Computed values

pyrite-type magnesium ditelluride, Sb-for-Te substitution
functional: r2SCAN+rVV10 with HSE06 band edges
remark: further charges may be stable
number of unpaired spins in charge state 0: 1
number of unpaired spins in charge state -1: 0.00

ordered Sc0.5Al0.5N (No. 26), missing Sc atom
functional: r2SCAN with HSE06 band edges
emission bandwidth at 300 K for electron capture by a center of charge -2: 0.46 eV